DFT results

PtVSe4 (Cm, no. 8)
functional: r²SCAN+rVV10
in-plane electron effective mass: 0.64 m_e
electron DOS mass mde: 2.0 m_e
300 K effective density of conduction-band states NC: 7e+19 cm⁻³
energy separation to the next conduction band of the same spin: 0.26 eV
E_CBM(opposite spin) − E_CBM: 0.07 eV
hole mass: 1.0 m_e